DFT results

Within HSE06 on r2SCAN+rVV10 geometries, a freestanding (110)-oriented tetragonal HfO2 (P42/nmc) thin film with a thickness of 2 cation layers (indexed on a 3.6 × 3.6 × 5.2 Å cell, with 2 × (O replaced by 2 F) on each face per 26 Å² cell) (remark: not checked against measurements; the film left that phase as it relaxed, and what it became depends on the search; the k-mesh can miss a band edge) is found to have a mean IE of the two faces of 8.56 eV, a mean electron affinity of the two faces of 2.19 eV and a calculated E_gap (counting any surface states) of 6.37 eV.